Simulation summary

compound & system & theory & remark & standard deviation of the site-resolved formation energy at the valence band maximum (q = +2) [eV] \\
\hline
self-trapped holes (a peroxide at charge +2) in amorphous In-Ga-Zn oxide (In:Ga:Zn = 1:4:1) & Fermi level at the conduction band minimum, against the perfect film & DFT (r2SCAN) & a learned potential made the glass; not checked against measurements, and a related check on crystals missed & 0.47 \\